First-principles data

Task: estimate the PBEsol result for neutral antisite Sn on the Pd sublattice (Sn_Pd) in Ca2RhPdSn4 in Amm2 (32-atom cell, chemical potentials of the pure elements).
Answer: formation energy 2.0 eV

Task: estimate the r²SCAN result for a neutral Co-on-Al antisite (next to 6 Al and 4 Co) in ScCo4Al8 in I4/mmm (26-atom cell, from the pure elements).
Answer: formation energy 0.9 eV

Task: estimate the HSE06 result for a neutral vacant Ba site (Va_Ba) (site 1 of 2) in Ba3Ti2InO9 in P-3m1 (30-atom cell, chemical potentials of the pure elements) (remark: doubtful: it includes the strain energy of another functional's geometry).
Answer: formation energy 8.6 eV

Task: estimate the PBEsol result for neutral antisite Se on the In sublattice (Se_In) in a sheet of InSb2Se (36-atom cell, chemical potentials of the pure elements).
Answer: formation energy 1.5 eV

Task: estimate the PBEsol result for a neutral vacant O site (Va_O) in CaRh3O4 in Pm-3n (32-atom cell, chemical potentials of the pure elements).
Answer: formation energy 3.3 eV

Q: What does mBEEF give for a neutral vacant N site (Va_N) (site 3 of 4) in Al3N2As in P3m1 (36-atom cell, chemical potentials of the pure elements) (remark: doubtful: it includes the strain energy of another functional's geometry)?
A: The formation energy is 5.4 eV.

Task: estimate the LDA result for the neutral La self-interstitial (La_i) in LaN2 in I4/mmm (24-atom supercell, La-rich conditions) (remark: doubtful: it includes the strain energy of another functional's geometry).
Answer: formation energy 3.6 eV

Task: estimate the HSE06 result for a neutral Cs vacancy in Cs2KRhF6 in Fm-3m (40-atom cell, from the pure elements) (remark: doubtful: it includes the strain energy of another functional's geometry).
Answer: formation energy 5.1 eV

Q: What does PBEsol give for the neutral Y self-interstitial (Y_i) in YCuZnAl2 in I4mm (25-atom cell, chemical potentials of the pure elements)?
A: The formation energy is 4.3 eV.

Q: What does r²SCAN give for a neutral vacant Ir site (Va_Ir) in IrCuO4 in I41md (24-atom cell, chemical potentials of the pure elements)?
A: The formation energy is 7.8 eV.

Q: What does r²SCAN give for a neutral S vacancy (next to 2 Pb, 3 Rb and 1 Th) in Rb2ThPbS4 in P2/m (32-atom cell, from the pure elements)?
A: The formation energy is 3.9 eV.

Q: What does rVV10 give for the neutral In self-interstitial (In_i) in In5GaSe3S3 in P1 (36-atom cell, chemical potentials of the pure elements)?
A: The formation energy is 1.3 eV.

Task: estimate the rVV10 result for neutral antisite Ga on the In sublattice (Ga_In) (site 4 of 5) in In5GaSe6 in P3m1 (36-atom cell, chemical potentials of the pure elements).
Answer: formation energy -0.1 eV

Task: estimate the rev-vdW-DF2 result for neutral H at an interstitial site (H_i) in HfZrN2O in I4mm (25-atom cell, chemical potentials of the pure elements) (remark: doubtful: it includes the strain energy of another functional's geometry).
Answer: formation energy 1.6 eV

Task: estimate the r²SCAN result for a neutral Hf-on-Ti antisite in Hf2Ti2N3 in P-1 (35-atom cell, from the pure elements).
Answer: formation energy 0.7 eV

Task: estimate the PET-OMat-S (machine-learned potential) result for neutral antisite In on the Sb sublattice (In_Sb) (site 2 of 3) in In5AlAs3Sb3 in P3m1 (36-atom cell, chemical potentials of the pure elements).
Answer: formation energy 1.2 eV